DFT results

1. germanium disulfide (space group I4̄2d), start: r²SCAN: GW (G0W0 from r²SCAN) computed energy gap 4.99 eV [expt.: GeS2 (phase not stated): band gap 3.4 eV]
2. Co4 Ga1 Mn2 (space group R3̄m): DFT-r2SCAN D_calc 8.56 g/cm3, E_hull (compound itself excluded from the hull) 30 meV per atom, cohesive energy per atom 4.19 eV atom⁻¹, N(EF) 0.57 per eV per atom
3. gallium bismuthide (space group Pnnm): r²SCAN+rVV10 D_calc 7.58 g/cm3, cohesive energy per atom 2.72 eV atom⁻¹, N(EF) 0.05 per eV per atom
4. Mo2 O4 Zn1 (space group Fd3̄m): r²SCAN+U volume per atom 12.0 Å3/atom
5. ScMnInBi3 (space group C2/m): r²SCAN+rVV10 volume per atom 27.9 Å3/atom
6. Fe1 Ir1 Pt1 Te5 (space group P3m1): DFT-r2SCAN net magnetization 0.00 Bohr magnetons per atom
7. O4 Si1 V2 (space group Pnma): r²SCAN+U incompressibility 143 GPa
8. In1 Ir1 O5 Ti1 (space group Cc): r²SCAN+U formation energy -2.00 eV atom⁻¹